Calculated properties

Q: What does WC give for MoN (P63/mmc)?
A: The electronic density of states near the Fermi level (within about 0.4 eV) is 0.426 states/eV per atom.

Q: What does DFT-r2SCAN give for Hf substituting for Ti in TiWAl6 (P4/mmm) (1 in 4)?
A: The electronic density of states near the Fermi level (within about 0.4 eV) is 0.291 states/eV per atom.

Task: estimate the DFT-r2SCAN result for the (11-20) surface of ThHg2 (P63/mmc) (7.2 Å film).
Answer: electronic density of states near the Fermi level (within about 0.4 eV) 0.984 states/eV per atom

Q: What does WC give for ScRu (#166)?
A: The electronic density of states near the Fermi level (within about 0.4 eV) is 0.896 states/eV per atom.